Simulation summary

La4Nd4O7S4 [Cm, monoclinic] by HSE06 (remark: 4f levels left out) => theoretical smallest direct band-gap energy Eg,dir 1.05 eV, bandgap calculated with spin–orbit coupling (SOC) 0.93 eV